{"compound": "C2 Ge2 Ti1 V3", "space_group": "P3m1, #156", "system": "point defect Vac_V (q = 0) (site 3 of 3), 32 atoms/cell", "method": "optB88-vdW", "DOS within ~0.4 eV of EF [states/eV per atom]": 0.562}
{"compound": "PdNi2Si3", "space_group": "P4mm", "system": "Sn substituting for Si (site 1 of 6), 1 in 24", "method": "MS-B86bl", "DOS within ~0.4 eV of EF [states/eV per atom]": 0.300}
{"compound": "Co3PdZr2Si4", "space_group": "C222", "method": "MS-B86bl", "DOS within ~0.4 eV of EF [states/eV per atom]": 0.534, "mixing enthalpy with respect to I4/mmm Co2ZrSi2 and I4/mmm Pd2ZrSi2 [meV/atom]": 29.22}
{"compound": "θ-TaN", "space_group": "P-6m2, #187", "method": "r²SCAN", "DOS within ~0.4 eV of EF [states/eV per atom]": 0.039, "Hill shear modulus [GPa]": 259.2, "modulus of elasticity (Hill average) [GPa]": 627.4, "C11 [GPa]": 681.9, "C12 [GPa]": 212.2, "C13 [GPa]": 150.8, "experiment": "TaN (hexagonal): Young's modulus = 590 GPa"}
{"compound": "Ir1 Pt1 Sc2", "space_group": "Cmmm, #65", "system": "point defect V_Ir (q = 0), 32 atoms/cell", "method": "r2SCAN+SOC", "DOS within ~0.4 eV of EF [states/eV per atom]": 0.466}
{"compound": "In1 Mg6 Sn1", "space_group": "P4/mmm, #123", "system": "point defect Pb_In, 1/8 substitution", "method": "TM", "remark": "doubtful", "DOS within ~0.4 eV of EF [states/eV per atom]": 0.441}
{"compound": "Pd3 Pt1", "space_group": "P-6m2, #187", "method": "HSE12s", "DOS within ~0.4 eV of EF [states/eV per atom]": 1.258}
{"compound": "Fe1 Ir1 Ta3 V3", "space_group": "R3, #146", "method": "r2SCAN+rVV10", "DOS within ~0.4 eV of EF [states/eV per atom]": 0.681, "mixing enthalpy with respect to Pm-3 V6FeIr and Pm-3 Ta6FeIr [meV/atom]": 30.25}
{"compound": "NbCo", "space_group": "P21/m", "method": "r2SCAN+rVV10", "DOS within ~0.4 eV of EF [states/eV per atom]": 0.703}
{"compound": "La2 Mg1 Sn8", "space_group": "P4/mmm, #123", "method": "HISS", "DOS within ~0.4 eV of EF [states/eV per atom]": 0.442}
{"compound": "Ag2 Au1 In1", "space_group": "P-3m1, #164", "system": "point defect In_Au (q = 0), 36 atoms/cell", "method": "r2SCAN+SOC", "remark": "doubtful", "DOS within ~0.4 eV of EF [states/eV per atom]": 0.314}
{"compound": "Ba1 Ca3 Sn4 Zn4", "space_group": "Cm, #8", "method": "BEEF-vdW", "DOS within ~0.4 eV of EF [states/eV per atom]": 0.175}
{"compound": "Au4 Cu1 Ga2 Sr1", "space_group": "R-3m, #166", "system": "point defect Li_Cu, 1/4 substitution", "method": "r²SCAN", "DOS within ~0.4 eV of EF [states/eV per atom]": 0.332}
{"compound": "As3 Ni4 Sn1 Sr2", "space_group": "P-4m2, #115", "system": "point defect Pb_Sn, 1/4 substitution", "method": "HSE12s", "DOS within ~0.4 eV of EF [states/eV per atom]": 0.422}
{"compound": "PtNi2Cu3Al6", "space_group": "P4mm", "system": "neutral Al vacancy (site 1 of 6), 48-atom cell", "method": "HSE06", "DOS within ~0.4 eV of EF [states/eV per atom]": 0.232}
{"compound": "WPt4Cu3", "space_group": "C2/m", "system": "neutral Pt vacancy, 32-atom cell", "method": "PBEsol", "remark": "doubtful: it relaxed to a cell whose proportions differ from the given one's by over 8%", "DOS within ~0.4 eV of EF [states/eV per atom]": 0.609}